At the DFT (PBEsol) level, Ag2CdSiSe2Te2(110) surface in Fmm2 (9.1 Å film) shows a computed smallest valence-to-conduction band gap at the same k-point of 1.049 eV.
According to DFT (PBEsol), the (11-20) surface of Pb2CdSTe2 in P-3m1 (8.7 Å film) has a computed smallest valence-to-conduction band gap at the same k-point of 1.160 eV.
At the HSE06 hybrid DFT level, Fr2SnI4(100) surface in I4/mmm (12.3 Å film) shows a computed smallest valence-to-conduction band gap at the same k-point of 1.832 eV.
At the rVV10 level, a sheet of In3GaSe3S in Pm (1 layer) shows a computed smallest valence-to-conduction band gap at the same k-point of 1.395 eV.
According to HISS+SOC, RhSnTe(100) surface in P2_1/c (11.8 Å film) has a computed smallest valence-to-conduction band gap at the same k-point of 0.681 eV.
According to HISS+SOC, InGa4AlSb6 in Cm has a computed smallest valence-to-conduction band gap at the same k-point of 0.836 eV and a hole eff. mass (directional harmonic avg.) of 0.110 mₑ.
According to DFT (PBEsol), Cu2ZrS3(001) surface in C2/m (19.2 Å film) has a computed smallest valence-to-conduction band gap at the same k-point of 0.284 eV.
At the HSEsol+SOC level, a sheet of TiSn3S3Se5 in Pm (1 layer) shows a computed smallest valence-to-conduction band gap at the same k-point of 0.966 eV.